{"formula": "Mg2Zn3Al2", "case": "(010)-oriented film, ca. 10 Å thick, in the ordered crystal's own setting, outermost Mg sites occupied by Ag", "xc": "BEEF-vdW", "remark": "doubtful", "WF [eV]": 4.55}
{"formula": "Ba2AlTe4", "sg": "P21/m", "case": "neutral Ba monovacancy (8-fold site), 28-atom simulation cell", "xc": "PBEsol", "remark": "doubtful: the cells may differ in a second way, such as a distortion that only some of them made, so their differences needn't come from the stated change", "D(E) averaged from about 0.4 eV below to about 0.4 eV above EF [states/eV per atom]": 0.479}
{"formula": "kesterite-type Cu2ZnGeS4", "case": "Ag incorporated on the Ge sublattice, on 1 of 5 sublattice sites", "xc": "r2SCAN", "lattice parameter a [Å]": 5.319, "unit-cell edge length c [Å]": 10.58, "⟨dNN⟩ (dopant site, 4-fold coordination) [Å]": 2.449, "relative change in volume per atom [%]": 0.928}
{"formula": "Co4PdNi", "sg": "P-6m2", "case": "(11-20) surface, 5.1 Å film", "xc": "HSE06", "remark": "doubtful", "WF [eV]": 4.30}